Simulation summary

Formula; Case; Method; Remark; Minimum energy thermochemically required for the reaction at 0 K [eV]
gas-phase ion-pair formation e⁻ + SiMe(OEt)2 → SiMe(OEt)⁺ + OEt⁻ + e⁻; -; CCSD(T)//ωB97X-D3(BJ); not checked against measurements; 9.58
reaction MoOF3(g) + e⁻ → MoOF2(g) + F⁻(g); -; PBE0-D3(BJ)//ωB97X-D3(BJ); not checked against measurements; 1.34
gas-phase dissociative ionization e⁻ + BH2(vinyl) → BH2⁺ + C2H3 + 2 e⁻; -; ωB97M-V//ωB97X-D3(BJ); not checked against measurements; 13.22
gas-phase EI fragmentation pathway C2H5F + e⁻ → CH3CHF + H⁺ + 2e⁻; parent molecule: fluoroethane; ωB97M-V//ωB97X-D3(BJ); -; 17.63
gas-phase dissociative electron attachment e⁻ + GeMeCl3 → GeMeCl2 + Cl⁻; -; B2GP-PLYP-D3(BJ)//ωB97X-D3(BJ); not checked against measurements; 0.50
electron-induced heterolytic dissociation RhCl2(NH2) → RhCl2⁻ + NH2⁺ in the gas phase; -; r2SCAN-D4//ωB97X-D3(BJ); "not checked against measurements; a ground state's spin is unsure"; 10.21
dissociative electron attachment to gas-phase ICl2 yielding ICl⁻ + Cl; -; CCSD(T)//ωB97X-D3(BJ); not checked against measurements; -1.60
gas-phase NH2⁺ formation via e⁻ + GeH(NH2)2 → GeH(NH2) + NH2⁺ + 2e⁻; -; B2GP-PLYP-D3(BJ)//ωB97X-D3(BJ); not checked against measurements; 12.93